Formula, Space group, Case, Functional, Work function [eV]
ScReAl, Imma, (001) surface, r2SCAN, 3.84
ErUPt₆, P4/mmm, (112) slab, r2SCAN+rVV10, 4.56
Zr2CoAl8, P4/mmm, "(112) surface, no spin", r2SCAN, 4.30
AuCd₃, Pm3̄m, (100) slab, r2SCAN, 3.75
Y4Pd2InGe4, C2/m, (001) surface, r2SCAN, 2.91
Cu₈In, P3̄1m, (21̄1̄2) slab, r2SCAN, 4.56
KBa₂O, Cmme, (021) slab, r2SCAN+rVV10, 2.42
Lu₂CoGa₈, P4/mmm, "(113) slab, nonmagnetic calculation", r2SCAN, 4.32